First-principles data

* Gd2O2(SeO4) in I-42m: r²SCAN + SOC MAE/V -0.017 MJ/m³, magnetocrystalline energy -0.0069 meV per magnetic atom
* VMnNi2 in P4/mmm: r²SCAN + SOC MAE/V -0.14 MJ/m³, magnetocrystalline energy -0.020 meV per magnetic atom